DFT results

r2SCAN+rVV10 gives the reaction O-[C3H9Si]* + GaCl3 → O-GaCl2* + [C3H9Si]Cl at a full inhibitor layer of (dimethylamino)trimethylsilane (bound by SiMe3(NMe2) + H* → SiC3H9* + C2H7N; 2.8 per nm²) on OH-terminated amorphous SiO2 (4.1 OH nm⁻²) (cell footprint 1.45 nm²) (remark: one patch of a glass that a learned potential made; the slab has a lower form) a Bader charge of the reacting O atom at the transition state of -1.53 e, a Bader charge of the reacting Si atom at the transition state of 2.84 e, a Bader charge of the reacting Ga atom at the transition state of 1.73 e and a Bader charge of the reacting Cl atom at the transition state of -0.61 e.
r2SCAN+rVV10 gives the reaction O-[C3H9Si]* + ZnEt2 → O-ZnEt* + [C3H9Si]Et (ZnEt2 = diethylzinc) at a full inhibitor layer of (dimethylamino)trimethylsilane (bound by SiMe3(NMe2) + H* → SiC3H9* + C2H7N; 2.7 per nm²), less one molecule per cell, on OH-terminated amorphous Al2O3 (7.2 OH nm⁻²) (cell footprint 1.11 nm²) (remark: one patch of a glass that a learned potential made; the slab has a lower form) a Bader charge of the reacting O atom at the transition state of -1.61 e, a Bader charge of the reacting Si atom at the transition state of 2.93 e, a Bader charge of the reacting Zn atom at the transition state of 0.97 e and a Bader charge of the reacting C atom at the transition state of -0.50 e.
r2SCAN+rVV10 gives the reaction O-H* + HfCpCl3 → O-HfCl3* + CpH (HfCpCl3 = trichloro(cyclopentadienyl)hafnium) at a full inhibitor layer of acetylacetone (enol) (bound by Hacac + OH* → C5H7O2* + H2O; 3.3 per nm²) on OH-terminated amorphous HfO2 (6.7 OH nm⁻²) (cell footprint 1.19 nm²) (remark: a surface atom is drawn up, over an unknown barrier; an unconfirmed saddle; one patch of a glass that a learned potential made) a Bader charge of the reacting O atom at the transition state of -1.26 e, a Bader charge of the reacting H atom at the transition state of 0.39 e, a Bader charge of the reacting Hf atom at the transition state of 2.46 e and a Bader charge of the reacting C atom at the transition state of -0.19 e.
r2SCAN+rVV10 gives the reaction C5H13O2Si* + H2 → C5H14O2Si + H* at a full inhibitor layer of trimethoxy(propyl)silane (bound by Si(nPr)(OMe)3 + H* → SiC5H13O2* + CH4O; 2.0 per nm²) on amorphous WO3 with an OH density of 4.1 nm⁻², as a model of native W oxide (cell footprint 1.46 nm²) (remark: one patch of a glass that a learned potential made; the saddle covers only part of the step) a Bader charge of the reacting O atom at the transition state of -1.36 e and a Bader charge of the reacting Si atom at the transition state of 3.15 e.
r2SCAN+rVV10 predicts that the reaction Mo(CO)5* + H2 → Mo(CO)5(H2) (which leaves the surface) on wurtzite CoO(0001) with 5.7 bridging OH per nm² (a model of cobalt's native oxide), carrying the product of Mo(CO)6 → Mo(CO)5* + CO (cell footprint 1.40 nm²) has a Bader charge of the reacting O atom at the transition state of -1.24 e and a Bader charge of the reacting Mo atom at the transition state of 1.42 e.